additional Ir atom in BPSG containing three B and two P atoms for every 14 Si atoms, defect charge +2, E_F at mid-gap, mean over cells (lowest-energy site in each) by HSE06 on r²SCAN geometries (remark: not checked against measurements; the glass is a bond-switching model) => solution energy (against a free Ir atom) -0.31 eV